{"formula": "Mg8MoSn7Sb16", "sg": "P-4", "xc": "r²SCAN+rVV10", "volume [Å³/atom]": 34.0}
{"formula": "Hf2Pt6B", "sg": "Fm-3m", "xc": "DFT (r2SCAN)", "formation energy [eV/atom]": -0.79}